Task: estimate the DFT (r2SCAN) result for B2Mg3O8Pd (No. 12) (temperature: 600 K).
Answer: κ_lat (a axis) 5.8 W/(m K), κ_ph ∥ b 17 W/(m K) and c-axis lattice thermal conductivity 11 W/(m K)

Task: estimate the DFT (r2SCAN) result for AlCo2SbTa2 (No. 122) (temperature: 300 K).
Answer: κ_lat (a axis) 18 W/(m K), κ_ph ∥ b 18 W/(m K) and c-axis lattice thermal conductivity 16 W/(m K)

Task: estimate the DFT (r2SCAN) result for GaPSeS3 (P1) (at 300 K).
Answer: κ_lat (a axis) 4.8 W/(m K), κ_ph ∥ b 5.0 W/(m K) and c-axis lattice thermal conductivity 5.8 W/(m K)

Q: What does DFT (r2SCAN) give for Zr2TiO6 (P42/mnm) (at 300 K)?
A: The lattice thermal conductivity is 4.6 W/(m K), the lattice thermal conductivity κ_l in the absence of isotopic disorder is 4.7 W/(m K), the lattice thermal conductivity of a polycrystal with 100 nm grains is 3.9 W/(m K), the lattice component of thermal diffusivity is 1.7 mm²/s, the heat capacity at constant volume (C_v) is 2.66 MJ/(m³ K) and the anharmonic linewidth/frequency (heat-capacity-weighted, %) is 5.1.